First-principles data

RuRh3AgP12 (R-3) / r²SCAN+rVV10 / magnetic moment 0.00 μB per atom
Po2Te3 (R-3m) / r²SCAN+rVV10 / magnetic moment 0.00 μB per atom